Calculated properties

Crystal, Symmetry, System, experiment, Theory, Remark, Result
2H-stannic sulfide, P-3m1, biaxially strained by -1.6% in the (10-10) plane, unstrained SnS2 (P-3m1): band gap = 2.17 eV, HSE06+D3, -, theoretical band-gap energy 2.35 eV
Hg3ZnSTe3, R3m, -, -, GGA-PBEsol, -, ΔEf -0.22 eV atom⁻¹
La₂AlZn intermetallic, Cmmm, -, -, GGA-PBEsol, -, theoretical band-gap energy 0.00 eV
Sc2ZrGaC, P4/mmm, -, -, HSE, -, theoretical band-gap energy 0.00 eV
barium nickel zinc fluoride BaNiZnF₆, P312, -, -, M05-2X, -, magnetization M 0.22 μB/atom
Nb₂Cr₃Mo intermetallic, R-3m, biaxially strained by +1% in the (0001) plane, -, r²SCAN, without LO-TO splitting, ω_max(Γ) 390 1/cm
gamma-germanium(II) selenide, -, -, GeSe (Pnma): formation enthalpy = -50.3 kJ/mol (298.15 K), r²SCAN+rVV10, -, ΔEf -0.24 eV atom⁻¹
zirconium scandium carbide Zr₄Sc₂C₃, C2/m, -, -, HISS, -, theoretical band-gap energy 0.00 eV
lithium indium bismuth iodide LiIn₂BiI₆, R3, -, -, PET-MAD-S 1.6 (machine-learned potential), -, arithmetic mean of the Voigt and Reuss shear moduli 3.64 GPa; Hill-averaged Young's modulus 9.55 GPa; elastic stiffness c11 15.91 GPa; elastic stiffness c12 8.80 GPa; elastic stiffness c13 4.31 GPa; elastic stiffness c33 11.71 GPa
AlB3P2Sb2, Cmm2, -, -, r²SCAN, without LO-TO splitting, ω_max(Γ) 634 1/cm
AlB4N4P, R3m, -, -, GGA-PBEsol, -, ΔEf -0.74 eV atom⁻¹
MgSnF6, Fm-3m, -, -, LAK, -, average volume per atom 15.2 Å^3/atom
K₂PCl₅, I4mm, -, -, HSE, doubtful: it includes the strain energy of another functional's geometry, ΔEf -1.31 eV atom⁻¹
ordered Al₀.₅In₀.₅NbO₄, P2, -, -, SevenNet-l3i5+D3(BJ) (machine-learned potential), -, ΔEf -2.46 eV atom⁻¹
TiTa₂ intermetallic, I4/mmm, at the lattice parameters of TiV₂, -, r²SCAN, doubtful, phonon-limited basal-plane resistivity at room temperature 37.11 uOhm cm; c-axis ρe-ph at room temperature 52.65 uOhm cm; EPC constant λ 2.550; mean free path of electrons at room temperature 1.085 nm
In₆N₂P₃As, P3m1, -, -, HSE, -, lowest optical-branch frequency at the BZ center (negative for an imaginary mode) 30.51 1/cm
yttrium gallium fluoride YGaF₆, Fm-3m, -, -, PET-MAD-S 1.6 (machine-learned potential), -, arithmetic mean of the Voigt and Reuss shear moduli 38.88 GPa; Hill-averaged Young's modulus 102.5 GPa; elastic stiffness c11 238.3 GPa; elastic stiffness c12 21.89 GPa; elastic stiffness c44 16.31 GPa; isotropic Poisson ratio (VRH) 0.318
Fe3PbSb2, P-6m2, -, -, r²SCAN, -, theoretical band-gap energy 0.00 eV
lithium orthophosphate, P-43m, -, "Li3PO4 (β, Pmn21): density = 2.471 g/cm³ (powder, X-ray density, XRD Rietveld refinement)", HSE, -, mass density 1.567 g/cm3; mean NN distance 1.721 angstrom; a-axis lattice constant 4.969 angstrom; O-site bond distance averaged over the first neighbor shell 1.535 angstrom
LaAlSeS, Pm, biaxially strained by -0.8% in the (001) plane, -, rSCAN, -, theoretical band-gap energy 0.46 eV
ZrTa₃Si₂Ge₂Te₄, Fmm2, -, -, LDA (VWN), doubtful: it includes the strain energy of another functional's geometry, "E_mix (ref. ZrTa₃Si₄Te₄ and ZrTa₃Ge₄Te₄, both I4mm) 4.202 meV/atom"
ordered Ti₀.₅Hf₀.₅Ga₃, P4/mmm, -, -, GGA-PBEsol, -, average volume per atom 15.9 Å^3/atom
strontium magnesium copper silicide SrMgCuSi₂, I-4m2, at the lattice parameters of SrMgAuSi₂, -, DFT-LDA, -, theoretical band-gap energy 0.00 eV
scandium indium gold oxide ScIn₂AuO₆, P-1, -, -, SOGGA11, doubtful: it includes the strain energy of another functional's geometry, "E_mix (ref. Sc₃AuO₆ and In₃AuO₆, both P-1) 18.58 meV/atom"
V₈Pd intermetallic, I4/mmm, -, -, PET-OMAD-S (machine-learned potential), without LO-TO splitting, ω_max(Γ) 299 1/cm
cesium silver gold telluride Cs₂AgAuTe₂, P-6m2, -, -, N12, without LO-TO splitting, ω_max(Γ) 134 1/cm
BaPb2S3, Immm, -, -, r²SCAN, -, average volume per atom 28.8 Å^3/atom
sodium rhodium sulfide NaRhS₂, R-3m, -, -, r²SCAN, -, hole effective mass (harmonic mean over directions) 1.299 m0
half-Heusler YPdSb, F-43m, biaxially strained by -2.4% in the (001) plane, -, PBEsol on HSE06 bands+SOC, -, "300 K electron mobility averaged over x, y and z 138.8 cm²/(V s); μn (∥ strain plane, avg., 300 K) 116.2 cm²/(V s); electron drift mobility at room temperature, perpendicular to the strain plane 184.0 cm²/(V s); μp at room temperature (isotropic average) 1867 cm²/(V s); mean in-plane hole mobility at room temperature (plane of strain) 1831 cm²/(V s); hole mobility perpendicular to the strained plane at room temperature 1940 cm²/(V s)"
ordered AuGaSe₁.₅S₀.₅, Cm, -, -, TASK, -, theoretical band-gap energy 2.03 eV
SnPtS₂Se₂, P3m1, -, -, r²SCAN+D3(BJ), -, lowest optical-branch frequency at the BZ center (negative for an imaginary mode) 25.91 1/cm
Ta₃Ga intermetallic, Pm-3n, -, -, SG4, -, ΔEf -0.11 eV atom⁻¹